At the r2SCAN level, the (100) surface of MnPd2As (space group Fm-3m) (ending in MnAs over 2 Pd) shows a vacuum work function of 3.62 eV.